Calculated properties

Task: estimate the r²SCAN result for AuCuZr₄Se₈ (space group F4̄3m, cubic) (remark: doubtful: it includes the strain energy of another functional's geometry).
Answer: heat of formation -1.24 eV/atom

Task: estimate the r²SCAN result for LuSc5Ta2O14 (space group C2) (remark: doubtful: it includes the strain energy of another functional's geometry).
Answer: heat of formation -3.62 eV/atom

Q: What does PBE+D3(BJ) give for Ga2Al3InP4As2 (space group Cm) (remark: doubtful: it includes the strain energy of another functional's geometry)?
A: The heat of formation is -0.43 eV/atom.

Task: estimate the GGA-PBE result for TiZrHf₂N₄ (space group P2/m, monoclinic).
Answer: heat of formation -1.82 eV/atom

Task: estimate the GGA-PBEsol result for TaCu₃Se₂S₂ (space group Cmm2, orthorhombic).
Answer: heat of formation -0.56 eV/atom

Q: What does r²SCAN give for Al₅GaSb₄As₂ (space group Pm, monoclinic)?
A: The heat of formation is -0.35 eV/atom.

Task: estimate the PBE+D3(BJ) result for SbI₃Cl₈ (space group P1̄, triclinic).
Answer: heat of formation -0.63 eV/atom

Q: What does GGA-PBEsol give for Ag₂Sb₂TeSe₃ (space group I4/mmm, tetragonal)?
A: The heat of formation is -0.11 eV/atom.

Q: What does PET-OMat-S+D3(BJ) (machine-learned potential) give for GaInSe₂ (space group P6₃mc, hexagonal)?
A: The heat of formation is -0.50 eV/atom.

Q: What does LDA give for PtIrGe₂ (space group Pmn2₁, orthorhombic)?
A: The heat of formation is -0.47 eV/atom.

Q: What does GGA-PBEsol give for Ga₃In₂AsSb₄ (space group Cm, monoclinic)?
A: The heat of formation is -0.12 eV/atom.

Q: What does GGA-PBE give for half-Heusler SnAuSc (space group F4̄3m, cubic)?
A: The heat of formation is -0.77 eV/atom.